Simulation summary

formula, space group, theory, computed energy gap [eV]
Ir₂BaSi₂, I4/mmm, HSE06, 0.00